crystal	symmetry	case	functional	remark	surface formation energy [J/m²]
Pd3Se	Cmcm	(110) surface, 13.6 Å film	r²SCAN+SOC	doubtful: it includes the strain energy of another functional's geometry	1.1
ordered Mg₀.₂₅Cd₀.₂₅Zn₀.₅Te	P3m1, No. 156	(112̄0) surface, 4.4 Å slab	r2SCAN	-	0.2
MoFe2Al	Fm-3m	(110) surface, 10.2 Å film	PBEsol	not the ground state	2.5
WGe₂	Pnma, No. 62	(001) surface, 12.8 Å slab	PBEsol	-	2.6
LaSrAsS	R3m, No. 160	(112̄0) surface, 6.5 Å slab	r2SCAN	-	1.1
Ir₂Ti₂Mg	P4/mbm, No. 127	(101) surface, 10.9 Å slab	HSE06	doubtful: it includes the strain energy of another functional's geometry	2.2
InPS₂Se₂	C2, No. 5	(100) surface, 11.8 Å slab	PET-MAD-S 1.6 (machine-learned potential)	-	0.3
AuBa	Pnma, No. 62	(100) surface, 4.1 Å slab	optB88-vdW	doubtful: it includes the strain energy of another functional's geometry	0.7